Calculated properties

Hf₂ZrC₃ (0 0 1) surface (Immm, orthorhombic), 14.9 Å film | PET-MAD-S 1.6 (machine-learned potential) | surface energy σ 3.79 J/m2
SrCd₂As₂ (101̄1) surface (P3̄m1, trigonal), 10.2 Å film | DFT-PBE (remark: doubtful: it includes the strain energy of another functional's geometry) | surface energy σ 0.36 J/m2
YScInN₃ (112̄0) surface (P3m1, trigonal), 5.0 Å film | DFT-PBE | surface energy σ 2.11 J/m2
MoP (P-6m2), (11-20) surface, 11.2 Å film | DFT (r2SCAN) (remark: doubtful: it includes the strain energy of another functional's geometry) | surface energy σ 2.56 J/m2
lautite (CuAsS), (0 1 0) facet, 7.5 Å film | PBE+D3(BJ) (remark: doubtful: it includes the strain energy of another functional's geometry) | surface energy σ 0.70 J/m2
face-centered cubic gold (0 0 1) surface, 6.2 Å film | DFT (r2SCAN) | surface energy σ 1.06 J/m2 [measured: Au (Fm-3m): mean surface energy = 1.41 J/m² (at melting point, in vacuum, zero creep)]
CoPt₃Ni₂ (1 1 0) surface (P4/mmm, tetragonal), 7.5 Å film | DFT (LDA) (remark: doubtful: it includes the strain energy of another functional's geometry) | surface energy σ 2.86 J/m2
ordered Sn₀.₅Ge₀.₅N (0 1 0) surface (Ima2, orthorhombic), 11.5 Å film | DFT (LDA) (remark: doubtful: it includes the strain energy of another functional's geometry) | surface energy σ 1.34 J/m2
ordered Mg₀.₅Zn₀.₅O (112̄0) surface (R3m, rhombohedral), 6.5 Å film | DFT-PBE | surface energy σ 1.08 J/m2
PbCdSSe (112̄0) surface (R3m, rhombohedral), 4.0 Å film | SevenNet-0 (machine-learned potential) | surface energy σ 0.07 J/m2
rock-salt PbSe (Fm-3m), (001) surface, 18.3 Å film | DFT-PBEsol | surface energy σ 0.24 J/m2
chalcopyrite magnesium silicon phosphide (1 1 0) surface (I4̄2d, tetragonal), 12.2 Å film | DFT-PBEsol | surface energy σ 0.88 J/m2
Fe₂PtNi (1 1 0) surface (Pmmm, orthorhombic), 6.4 Å film | PET-OMat-S (machine-learned potential) | surface energy σ 1.90 J/m2
alumina (Al₂O₃) (R3̄, rhombohedral), (112̄0) facet, 4.8 Å film | DFT-PBE (remark: doubtful: it includes the strain energy of another functional's geometry) | surface energy σ 1.47 J/m2 [measured: Al2O3 (phase not stated): mean surface energy = 0.905 J/m² (polycrystal)]
Si₂CGe (112̄0) surface (P3m1, trigonal), 5.1 Å film | DFT-PBEsol | surface energy σ 0.72 J/m2
copper diselenide (CuSe₂) (Pa3̄, cubic), (1 1 0) facet, 8.7 Å film | PET-OMAD-S (machine-learned potential) | surface energy σ 0.46 J/m2
ordered Cd₀.₅Zn₀.₅S₀.₅Se₀.₅ (0 1 0) surface (Pmc2₁, orthorhombic), 21.1 Å film | DFT (LDA) (remark: doubtful: it includes the strain energy of another functional's geometry) | surface energy σ 0.52 J/m2
Nb₃MoCo₂ (1 1 0) surface (Fmm2, orthorhombic), 8.5 Å film | DFT-PBE (remark: doubtful: it includes the strain energy of another functional's geometry) | surface energy σ 2.80 J/m2
MnP-type nickel monosilicide (0 0 1) surface, 11.0 Å film | DFT-PBE (remark: doubtful: it includes the strain energy of another functional's geometry) | surface energy σ 1.91 J/m2
rock-salt tantalum carbide (1 1 0) surface (Fm3̄m, cubic), 11.1 Å film | DFT (LDA) (remark: doubtful: it includes the strain energy of another functional's geometry) | surface energy σ 3.79 J/m2 [measured: TaC (phase not stated): mean surface energy = 1.29 J/m² (1373 K)]
löllingite (iron diarsenide), (1 0 0) facet, 7.9 Å film | DFT-PBEsol (remark: doubtful) | surface energy σ 2.35 J/m2
rock-salt MgS (Fm-3m), (001) surface, 12.9 Å film | DFT-PBEsol | surface energy σ 0.50 J/m2
Co₂Cu₂Al (0 0 1) surface (I4/mmm, tetragonal), 14.6 Å film | DFT-PBE | surface energy σ 1.52 J/m2
ZrTa₂C₃ (0 1 0) surface (Pmmn, orthorhombic), 9.1 Å film | DFT (r2SCAN) (remark: doubtful: it includes the strain energy of another functional's geometry) | surface energy σ 1.51 J/m2